First-principles data

Formula, Symmetry, Case, Functional, Remark, Result
CdHgS₃Zn, Pmm2, "Ga replacing Zn (Ga_Zn) (site 2 of 2), substituted fraction x = 1/4", r2SCAN meta-GGA, -, lattice parameter along the a axis 4.019 Å; b 12.22 Å; unit-cell edge length c 5.825 Å; mean dopant-site bond length (CN = 4) 2.325 Å; lattice volume change on a per-atom basis 1.625 %
Ta2Fe3Co, -, "(10-10) film, about 12 Å thick (on the ordered crystal's own axes), with Ru for the outermost Fe", HSE03, doubtful, work function 4.38 eV